Computed values

Pt<sub>2</sub>PdFe [P4/mmm], -1.5% uniaxial strain along [110] by GGA-PBEsol => wavenumber of the lowest-lying optical phonon at the Brillouin zone centre (negative if imaginary) 99.59 cm-1